DFT results

Formula, Symmetry, Case, Theory, Result, experiment
Hf3AlC, Cmcm, -, r2SCAN-L, density of states within about 0.2 eV of the Fermi level 0.515 states/eV per atom, -
V2AlC MAX phase, P63/mmc, -0.8% biaxial strain in the (11-20) plane, DFT (r2SCAN), "density of states within about 0.2 eV of the Fermi level 0.533 states/eV per atom; energy relative to the unstrained cell 1.916 meV/atom; mean in-plane stress, positive in tension -3.252 GPa", -
Hf3Ti3CN2, P31m, -, BEEF-vdW, density of states within about 0.2 eV of the Fermi level 1.014 states/eV per atom, -
Ni5Cu, P4/mmm, -, PBEsol+SOC, "density of states within about 0.2 eV of the Fermi level 1.545 states/eV per atom; largest spin moment on one atom 0.634 μB; largest orbital moment on one atom, in size 0.047 μB", -
CaAu2Al, P63/mmc, -, hybrid DFT (HSE06), density of states within about 0.2 eV of the Fermi level 0.274 states/eV per atom, -
Ca2W2N5, C2/m, -, MS-PBEl, density of states within about 0.2 eV of the Fermi level 0.172 states/eV per atom, -
InS, F-43m, under an applied pressure of 1.5 GPa, SCAN, density of states within about 0.2 eV of the Fermi level 0.589 states/eV per atom; mean Fermi velocity 4.586 10⁵ m/s; enthalpy relative to the I4/mmm structure 415.2 meV/atom, -
D03 Mn3Si, -, +0.5% equibiaxial strain in (001), MVS, density of states within about 0.2 eV of the Fermi level 0.667 states/eV per atom; mean Fermi velocity 1.873 10⁵ m/s; spin polarisation near the Fermi level 55.73 %; largest spin moment on one atom 2.626 μB, "unstrained Mn3Si (D0_3, Fm-3m): ordered moment 0.19 μB (for Mn, 4.2 K, B/D sites)"